Simulation summary

Crystal & Symmetry & Case & Functional & Remark & r_min(Mo–O), charge state q = 0 [Å] & Δr(Mo) from the lattice site, q = 0 [Å] \\
\hline
α-Ga2O3 & #167 & Mo-for-Ga substitution & r2SCAN & this charge state isn't settled & 2.06 & 0.05 \\